Calculated properties

* Sc-Zr-Cd compound Sc2Zr2Cd [I4/mmm, #139]: revTPSS D(E) averaged from about 0.2 eV below to about 0.2 eV above EF 1.024 states/eV per atom
* calcium platinum nitride (CaPtN) [P42/mmc, #131]: DFT (r2SCAN) D(E) averaged from about 0.2 eV below to about 0.2 eV above EF 0.303 states/eV per atom, polarization-averaged intraband plasma energy 4.941 eV, basal-plane Drude plasma energy ħω_p 6.012 eV, product of resistivity and electron mean free path, averaged over directions 15.13 10⁻¹⁶ Ω m², ρ0λ within the basal plane 10.25 10⁻¹⁶ Ω m²
* Hf-Zr-Pd compound HfZr3Pd2 [P4mm, #99], P = 2 GPa: WC D(E) averaged from about 0.2 eV below to about 0.2 eV above EF 0.708 states/eV per atom
* AgNiIn2Bi2 [F222]: hybrid DFT (HSE06) D(E) averaged from about 0.2 eV below to about 0.2 eV above EF 0.417 states/eV per atom
* titanium tungsten nitride (TiW2N3) [Cm, #8]: rev-vdW-DF2 D(E) averaged from about 0.2 eV below to about 0.2 eV above EF 0.328 states/eV per atom
* zirconium nickel silicide (ZrNi3Si2) [P6/mmm, #191]: BEEF-vdW D(E) averaged from about 0.2 eV below to about 0.2 eV above EF 0.920 states/eV per atom, spin polarization near the Fermi level -18.80 %, largest on-site spin moment 0.239 μB
* Cd3SnS4 [P4/mmm]: DFT (r2SCAN) D(E) averaged from about 0.2 eV below to about 0.2 eV above EF 0.099 states/eV per atom
* titanium tantalum antimonide (TiTaSb) [I4/mmm, #139]: DFT (PBEsol) D(E) averaged from about 0.2 eV below to about 0.2 eV above EF 0.624 states/eV per atom, shear modulus (VRH average) 36.94 GPa, Young's modulus (Voigt–Reuss–Hill average) 101.8 GPa, elastic stiffness coefficient c11 157.0 GPa, elastic stiffness coefficient c12 145.8 GPa, elastic stiffness coefficient c13 93.37 GPa